{"compound": "non-crystalline SiO₂ with 4.1 surface OH groups per square nanometer", "system": "reaction O-H* + Ru(acac)2(CO)2 → O-Ru(acac)(CO)2* + Hacac (Ru(acac)2(CO)2 = bis(acetylacetonato)dicarbonylruthenium) at a full inhibitor layer of bis(dimethylamino)dimethylsilane (bound by SiMe2(NMe2)2 + H* → SiC4H12N* + C2H7N; 2.1 per nm²), in-plane cell area 1.45 nm², pressure of the gas 10 Pa", "method": "transition-state theory on rev-vdW-DF2//r2SCAN+rVV10", "remark": "not checked against measurements; a structure isn't fully relaxed; from a constrained structure, not a true saddle; one patch of a glass that a learned potential made; the slab has a lower form; the top may be a constrained point on the way into the layer; with estimated vibrations", "lg(r_net / s⁻¹) per site, competing pathways excluded, T = 150 °C": -26.8, "lg(r_net / s⁻¹) per site, competing pathways excluded, T = 250 °C": -22.4, "lg(r_net / s⁻¹) per site, competing pathways excluded, T = 350 °C": -19.4}